Calculated properties

Compound, System, Functional, Remark, Result
"In-Ga-Zn oxide (amorphous, 2:3:1 metal atomic ratio)", "O atom (bonded to 2 In and 2 Ga; 2.77 Å from the defect) at an O vacancy (charge +2; the missing O was bonded to 1 In and 2 Ga; nearest metals Ga at 2.4 Å, In at 2.5 Å, Ga at 3.4 Å, In at 3.4 Å and Ga at 3.4 Å)", r2SCAN meta-GGA, "not checked against measurements; a learned potential made the glass; includes a lasting rearrangement of the glass; without the cell's charged background, about 0.2 eV higher per unit of positive charge; with the core hole its sign may differ", "initial-state ΔBE(O 1s) vs. the O mean in the defect-free film 0.16 eV; initial-state contribution to the O 1s binding energy shift, referenced to the same atom with no defect present 0.20 eV"
amorphous InGaZnO4 (cooled at 3 K/ps), O vacancy (charge +2), r2SCAN meta-GGA, "not checked against measurements; a learned potential made the glass; without the cell's charged background, about 0.2 eV higher per unit of positive charge; with the core hole its sign may differ; some sites aren't minima in HSE06; some sites include a lasting rearrangement of the glass", "initial-state O 1s core-electron binding energy shift (ΔCEBE) from the same atoms in the defect-free host, averaged over O within 4 Å of the defect, mean of 38 sites sampled 0.19 eV; initial-state O 1s BE shift (avg. over O within 4 Å of the defect vs. same atoms without it, min. of 38 sites) -0.21 eV; O 1s core-level shift ΔE_B in the initial-state approximation, averaged over all O within 4 Å of the defect and referenced to those atoms without the defect (highest value among 38 sites) 0.42 eV"
amorphous Ga-Zn-O with Ga:Zn = 2:1, "O atom (bonded to 3 Ga; 2.72 Å from the defect) at interstitial H (charge -1; as H on metal; nearest metals Ga at 1.6 Å, Ga at 3.3 Å, Ga at 3.4 Å, Ga at 3.5 Å and Ga at 3.5 Å)", r2SCAN meta-GGA, "not checked against measurements; a learned potential made the glass; usually not the lowest form at this charge; without the cell's charged background, about 0.2 eV higher per unit of positive charge; with the core hole its sign may differ", "initial-state ΔBE(O 1s) vs. the O mean in the defect-free film 0.31 eV; initial-state contribution to the O 1s binding energy shift, referenced to the same atom with no defect present -0.61 eV"